C (Fd-3m), Os on C's site, charge +1, spin 1/2, about D2d symmetry, nucleus: Os with 12 C at 1.83 to 2.59 Å, part of the defect and with the most spin by DFT-HSE06 (remark: transition-metal guests' couplings missed their lab check; much of the isotropic part may be the PAW potential's error; the PAW potential made test molecules' isotropic parts too large; the orbital term is left out, and may be large; the isotropic part lacks core polarization; in a test radical the isotropic part was over 25% off the all-electron value) → isotropic hyperfine parameter a of ¹⁸⁹Os -156 MHz